stack of two identically oriented MoSe₂ monolayers gliding from the AbA BcB to the AbA CaC arrangement, at -1% biaxial strain, sites lettered from the bottom, anions in capitals by LDA (remark: not checked against measurements) -> 2D elastic constant C11 of one layer 134.4 N/m, 2D elastic constant C12 of one layer 27.4 N/m
antiparallel SnS₂ homobilayer switching from AbC AcB to AbC BaC stacking by interlayer sliding, under a vertical pressure of 2 GPa, sites lettered from the bottom, anions in capitals by r2SCAN+rVV10 (remark: not checked against measurements) -> 2D elastic constant C11 of one layer 81.4 N/m, 2D elastic constant C12 of one layer 19.9 N/m
2 QL α-In₂Se₃ film (octahedral sides in, tetrahedral sides out) sheared from AbBcA BaCcB to AbBcA CbAaC stacking order, at -2% biaxial strain, sites lettered from the bottom, anions in capitals by optB86b-vdW (remark: not checked against measurements) -> 2D elastic constant C11 of one layer 74.8 N/m, 2D elastic constant C12 of one layer 33.3 N/m
bilayer of α-In2Se3-type In2S3 (fourfold side down) on α-In2Se3-type In2S3 (fourfold side up) sliding from AcBbA BcCaB to AcBbA CaAbC stacking, sites lettered from the bottom, anions in capitals by rev-vdW-DF2 (remark: not checked against measurements) -> 2D elastic constant C11 of one layer 78.2 N/m, 2D elastic constant C12 of one layer 28.0 N/m
a parallel bilayer of H-MoTe2 sliding from AbA BcB to AbA CaC stacking, at +4% biaxial strain, sites lettered from the bottom, anions in capitals by LDA (remark: not checked against measurements) -> 2D elastic constant C11 of one layer 70.8 N/m, 2D elastic constant C12 of one layer 17.0 N/m
parallel BN bilayer along the Ab Bc → Ab Ca sliding path, at -2% biaxial strain, sites lettered from the bottom, anions in capitals by LDA (remark: not checked against measurements) -> 2D elastic constant C11 of one layer 338.8 N/m, 2D elastic constant C12 of one layer 98.7 N/m
a parallel bilayer of MoS2 sliding from AbA BcB to AbA CaC stacking, under a vertical pressure of 4 GPa, sites lettered from the bottom, anions in capitals by r2SCAN+rVV10 (remark: not checked against measurements) -> 2D elastic constant C11 of one layer 144.5 N/m, 2D elastic constant C12 of one layer 36.0 N/m
antiparallel HfSe₂ homobilayer switching from AbC AcB to AbC BaC stacking by interlayer sliding, under a vertical pressure of 8 GPa, sites lettered from the bottom, anions in capitals by LDA (remark: not checked against measurements) -> 2D elastic constant C11 of one layer 75.6 N/m, 2D elastic constant C12 of one layer 14.1 N/m
stack of two identically oriented WSe₂ monolayers gliding from the AbA BcB to the AbA CaC arrangement, at +4% biaxial strain, sites lettered from the bottom, anions in capitals by LDA (remark: not checked against measurements) -> 2D elastic constant C11 of one layer 98.9 N/m, 2D elastic constant C12 of one layer 18.9 N/m
a parallel bilayer of WS2 sliding from AbA BcB to AbA CaC stacking, at +2% biaxial strain, sites lettered from the bottom, anions in capitals by LDA (remark: not checked against measurements) -> 2D elastic constant C11 of one layer 136.7 N/m, 2D elastic constant C12 of one layer 28.6 N/m
antiparallel PtSe₂ homobilayer switching from AbC AcB to AbC BaC stacking by interlayer sliding, at +2% biaxial strain, sites lettered from the bottom, anions in capitals by LDA (remark: not checked against measurements) -> 2D elastic constant C11 of one layer 72.3 N/m, 2D elastic constant C12 of one layer 16.1 N/m
bilayer of MoSSe (Se-Mo-S from the bottom) on MoSSe (S-Mo-Se from the bottom) sliding from AbA BcB to AbA CaC stacking, sites lettered from the bottom, anions in capitals by LDA (remark: not checked against measurements) -> 2D elastic constant C11 of one layer 135.2 N/m, 2D elastic constant C12 of one layer 29.4 N/m
parallel bilayer of MoSi2N4 sliding from AbBcBbA BcCaCcB to AbBcBbA CaAbAaC stacking, sites lettered from the bottom, anions in capitals by r2SCAN+rVV10 (remark: not checked against measurements) -> 2D elastic constant C11 of one layer 579.1 N/m, 2D elastic constant C12 of one layer 167.3 N/m
antiparallel ZrSe₂ homobilayer switching from AbC AcB to AbC BaC stacking by interlayer sliding, at +4% biaxial strain, sites lettered from the bottom, anions in capitals by LDA (remark: not checked against measurements) -> 2D elastic constant C11 of one layer 54.5 N/m, 2D elastic constant C12 of one layer 5.6 N/m
parallel bilayer of WSi2N4 sliding from AbBcBbA BcCaCcB to AbBcBbA CaAbAaC stacking, sites lettered from the bottom, anions in capitals by r2SCAN+rVV10 (remark: not checked against measurements) -> 2D elastic constant C11 of one layer 601.3 N/m, 2D elastic constant C12 of one layer 168.4 N/m
antiparallel PtS₂ homobilayer switching from AbC AcB to AbC BaC stacking by interlayer sliding, under a vertical pressure of 8 GPa, sites lettered from the bottom, anions in capitals by LDA (remark: not checked against measurements) -> 2D elastic constant C11 of one layer 89.9 N/m, 2D elastic constant C12 of one layer 24.9 N/m
antiparallel HfS₂ homobilayer switching from AbC AcB to AbC BaC stacking by interlayer sliding, under a vertical pressure of 1 GPa, sites lettered from the bottom, anions in capitals by r2SCAN+rVV10 (remark: not checked against measurements) -> 2D elastic constant C11 of one layer 90.8 N/m, 2D elastic constant C12 of one layer 16.0 N/m